Q: What does HISS give for one N atom replacing one O atom in a-InGaZnO4 at a reduced density of 5.24 g/cm³ (in place of an O atom that was bonded to two Ga (1.86, 1.90 Å) and two Zn (2.03, 2.27 Å)) (remark: a learned potential made the glass; not checked against measurements, and a related check on crystals missed; a single hole may be bound too weakly; one site in one model; includes a lasting rearrangement of the glass)?
A: The transition level ε(+1/0) measured down from the CBM is 2.19 eV and the transition level ε(+1/0) measured from the VBM is 1.17 eV.

Task: estimate the DFT-HSE06 result for an interstitial O2 molecule in amorphous Ga-Zn oxide (Ga:Zn = 2:1) (at a site beside a void where it rests at charge 0 as a triplet O2 molecule, with O bonded to Zn at 2.34 Å, and O bonded to no metal) (remark: a learned potential made the glass; not checked against measurements, and a related check on crystals missed; one site in one model).
Answer: transition level ε(-1/-2) measured down from the CBM 0.67 eV